Computed values

Crystal	Space group	Theory	Result
TaTiC	R3m	PET-OMat-S (machine-learned potential)	lowest zone-center optical phonon frequency (negative if imaginary) 202.8 cm-1
Nb₃Ag	Cmmm, #65	PBE	atomic volume 17.9 Å^3/atom
Ga-I	-	PBEsol	mean density of states in a window of roughly ±0.2 eV centred on E_F 0.219 states/eV per atom; average Fermi velocity 7.929 10⁵ m/s; direction-averaged Drude plasma frequency 6.302 eV; ρ_0λ averaged over transport directions 15.21 10⁻¹⁶ Ω m²
A15 V₃Ir	-	PBEsol	mean density of states in a window of roughly ±0.2 eV centred on E_F 0.657 states/eV per atom